{"compound": "MgHfN2", "space_group": "R-3m", "method": "PBEsol", "formation energy per atom [eV/atom]": -1.54}